formula & symmetry & functional & remark & ΔH$_f$ [eV/atom] \\
\hline
BeSiSb2 & I-42d & AM05 & - & 0.11 \\
RuIrGa$_2$ & Fm$\bar{3}$m & optB88-vdW & doubtful: it includes the strain energy of another functional's geometry & -0.27 \\
ordered In$_{0.4}$Al$_{0.6}$Sb & R3m & PET-MAD-S 1.6 (machine-learned potential) & - & -0.24 \\
cubic CaZrF$_6$ & Fm$\bar{3}$m & r2SCAN-L & - & -3.95 \\
SrLaIr$_2$P$_2$ & P$\bar{3}$m1 & hybrid DFT (HSE06) & - & -1.09 \\
NaBC & P63/mmc & DFT (PBEsol) & - & -0.03 \\
PtAl6Si2 & P-62m & MACE-MPA-0 (machine-learned potential) & - & -0.25 \\
TiGeSi & Imm2 & DFT (r2SCAN) & - & -0.26 \\